First-principles data

compound & symmetry & case & functional & remark & result \\
\hline
NbWGeSi3 & P4mm & neutral Si-on-Nb antisite, 24-atom cell & DFT (LDA) & - & density of states within about 0.4 eV of the Fermi level 0.331 states/eV per atom \\
PtIn2 & #225 & Mg-for-In substitution (Mg_In), substitution level 1/16 & r2SCAN+SOC & - & substitution energy -0.30 eV \\
ordered Zr0.5Ti0.5Ge2O6 & #5 & neutral Ti self-interstitial (Ti_i), 36-atom simulation cell & DFT (r2SCAN) & doubtful: two programs disagree under PBEsol & net spin moment of the cell 0.000 μB \\
Ru2Pt3 & #166 & - & DFT (r2SCAN) & - & lattice constant a 2.726 Å; lattice constant c 34.04 Å \\
TaCo3Al2 & #123 & - & hybrid DFT (HSE06) & - & density of states within about 0.4 eV of the Fermi level 0.336 states/eV per atom \\
Y6Au5Sn & Cmmm & - & DFT (r2SCAN) & - & density of states within about 0.4 eV of the Fermi level 0.599 states/eV per atom \\
Ni5Cu4 & #139 & neutral Cu on the Ni site (Cu_Ni) (next to 6 Cu and 6 Ni), supercell of 27 atoms, under nickel-rich conditions & DFT-PBEsol & - & defect formation energy -0.17 eV \\
Hf4TiVN4 & #8 & - & DFT (r2SCAN) & - & volume 12.7 Å³ per atom \\
Hf2Mo2C3 (001) surface & #12 & thickness t = 15.6 Å & hybrid DFT (HSE06) & doubtful: it includes the strain energy of another functional's geometry & surface energy 2.43 J/m² \\
Hf2Zr2Ti3N7 & #160 & - & OFR2 & - & density of states within about 0.4 eV of the Fermi level 0.370 states/eV per atom \\
TlInBr3 & #146 & Cd-for-In substitution (Cd_In) (site 2 of 2), substitution level 1/6 & DFT-PBEsol & - & substitution energy 0.26 eV \\
Mo5RuAl2 & #115 & neutral interstitial C atom (C_i), 32-atom simulation cell & hybrid DFT (HSE06) & - & density of states within about 0.4 eV of the Fermi level 0.454 states/eV per atom \\